A Zn atom (bonded to 4 O; 2.44 Å from the defect) at interstitial H (charge +1; as a hydroxyl; nearest metals Zn at 2.4 Å, Zn at 2.4 Å, In at 2.6 Å, Zn at 2.7 Å and In at 2.9 Å) in amorphous InGaZnO4 (cooled at 3 K/ps) was studied in DFT (r2SCAN) (remark: not checked against measurements; a learned potential made the glass; without the cell's charged background, about 0.2 eV higher per unit of positive charge; with the core hole its sign may differ), where its Zn 1s XPS binding energy shift (initial-state approximation) referenced to the mean of all Zn sites in the defect-free film equals 0.18 eV and its Zn 1s binding energy shift in the initial-state approximation, relative to the same atom without the defect equals 0.21 eV.